thermal ALD of Mo5Si3 on Si-terminated Mo5Si3(110) from MoO2Br2, then SiCl4, then H2, doses: 10 Pa for 2 s then 100 Pa for 10 s then 100 Pa for 10 s, with 5 s purges / a mean-field microkinetic model on RPBE//rev-vdW-DF2 (worse than guessing on published processes) (remark: this model missed its lab check; some by-products' volatility is assumed; saturation is unsure, as dense layers rebuild the surface; no growth of Mo5Si3, with solid SiO2 favoured; that may be false, as this functional puts deposition too far uphill) / net growth per cycle of molybdenum at a deposition temperature of 400 °C -0.0053 atoms/nm² / net growth per cycle of silicon at a deposition temperature of 400 °C -0.0073 atoms/nm²
thermal ALD of Mo on Mo(111) using Mo(CO)₆ and CH₃OH, doses: 10 Pa for 2 s then 100 Pa for 10 s, with 5 s purges / a mean-field microkinetic model on optB88-vdW//rev-vdW-DF2 (worse than guessing on published processes) (remark: this model missed its lab check; the model has no sink for the precursor's carbon, so any that stays limits growth; saturation is unsure, as dense layers rebuild the surface; no growth of Mo, with solid C favoured; that may be false, as this functional puts deposition too far uphill; the precursor alone deposits more if its residues can form a compound) / net growth per cycle of molybdenum at a deposition temperature of 100 °C 0.00 atoms/nm² / net growth per cycle of molybdenum at a deposition temperature of 200 °C 0.00 atoms/nm²